First-principles data

Within PBEsol, Ta4CuNi2 [Cmmm] is found to have a V/N of 15 A^3/atom.